Calculated properties

According to LDA, a neutral vacant Ta site (VTa) in MoTaN2 (P-3m1) (vs. pure elements, 36 atoms/cell) has a defect formation enthalpy ΔHf of 1.99 eV.
At the PBEsol level, the Rh2YGe2 (100) surface (I4/mmm) (8.2 Å thick) shows an electron work function of 4.27 eV.